DFT results

rock salt InTe / revPBE+D3 / ΔHf -0.29 eV/atom [experiment: InTe (I4/mcm): formation enthalpy = -17.2 kcal/mol (298 K)]
BiVO₈Se₂ in P2₁/c, no. 14 / HSE06, corrected for spin-orbit coupling (remark: it relaxed far from the starting structure) / calculated electronic band gap 3.86 eV